Computed values

Task: estimate the r²SCAN result for a (110)-oriented surface of lanthanum rhodium selenide (La3RhSe2) (space group I4/mmm, No. 139) (12.1 Å film).
Answer: average nearest-neighbour interatomic distance 2.851 Å, vertical distance between the film's topmost and bottommost nuclei 9.476 Å and min. internuclear distance 2.674 Å